First-principles data

Ca4Pt3 in R-3m, neutral missing Ca atom (VCa) (5-fold site), 28-atom cell, Pt-rich by r2SCAN+SOC (remark: doubtful: it includes the strain energy of another functional's geometry) -> formation enthalpy 0.91 eV
N4NbTa2Zr in P4mm, (110) surface plane, 4.4 Å film by DFT-r2SCAN -> surface energy γ 1.39 J/m^2
LaNiSiN in P4/nmm by rMS-RPBEl -> density of states within about 0.4 eV of the Fermi energy 0.447 states/eV per atom
Al2Ga6N5P3 in Cm, substitutional Si on the P site (SiP) (site 3 of 3), 1 in 6 by DFT-r2SCAN -> density of states within about 0.4 eV of the Fermi energy 0.061 states/eV per atom